DFT results

TaN(100) (cubic, clean, distorted), Si atom (in SiH2; bonded to 2 H, and to N of the surface) of reacted SiH3Cl (split into SiH2 (on N and Ta), H (on Ta) and Cl (on Ta)), coverage = 0.65/nm2 / r2SCAN+rVV10 (remark: the thin slab distorts; the surface is metastable, as it has a lower form; other products may be lower) / shortest bond length Si-H: 1.69 Å / longest bond length Si-H: 1.70 Å / bond length Si-N (to the surface): 1.79 Å / height above the adsorbate-free surface's top heavy atom: 1.9 Å